Q: What does PBE0 give for Ti2CN4 (P-3m1, no. 164)?
A: The computed smallest direct gap is 3.333 eV.

Task: estimate the DFT-PBEsol result for Al2Ga3P3Sb2 (R3m, no. 160).
Answer: density of states within about 0.2 eV of the Fermi level 0.032 states/eV per atom, shear modulus (Hill average) 37.56 GPa, Young's modulus (Hill average) 95.02 GPa, elastic constant C11 121.0 GPa, elastic constant C12 42.99 GPa and elastic constant C13 34.63 GPa